Simulation summary

- Ge dangling bond (backed by two Si and one Ge) with N in place of the Ge near the interface of SiO2 on relaxed Si0.25Ge0.75(001), located in Si₀.₂₅Ge₀.₇₅, interface 1 at a distance of 1.4 Å: HSE (remark: one site in one model; not checked against measurements) passivation reaction energy (negative if exothermic) exchanging atoms with N2 molecules and Ge (Fermi level at mid-gap of Si0.25Ge0.75) -0.47 eV